Calculated properties

formula; symmetry; system; method; remark; average electron effective mass [m_e]
rhombohedral CdAt2; R-3m, No. 166; two-dimensional (2D) nanosheet, 1 ML; r2SCAN+rVV10; -; 0.40
1T-calcium diiodide; -; -; r2SCAN+D3(BJ); -; 0.74
trigonal MgCdZn2Te4; P3m1, No. 156; -; r2SCAN+rVV10; -; 0.13
monoclinic K2PbSSe; P2_1/m, No. 11; -; GGA-PBEsol; -; 0.44
tetragonal Na3LiBe4Sb4; I4mm, No. 107; -; GGA-PBEsol; doubtful; 0.35
cubic BaSrTiSnO6; F-43m, No. 216; -; DFT-LDA; doubtful; 3.10
trigonal PbBiSbO6; P312, No. 149; -; optB88-vdW; -; 0.50
orthorhombic AcBr2I; Cmcm, No. 63; -; r2SCAN+SOC; -; 0.65
tetragonal Rb2NiCl5; I4mm, No. 107; -; r2SCAN+rVV10; doubtful; 2.58
monoclinic AgNCO; P2_1/m, No. 11; two-dimensional (2D) nanosheet, 1 ML; rVV10; -; 0.60
orthorhombic WSSe; Pnma, No. 62; -; rev-vdW-DF2; doubtful; 0.53
orthorhombic Tl2Pd3Se4; Fmmm, No. 69; -; r²SCAN; -; 0.28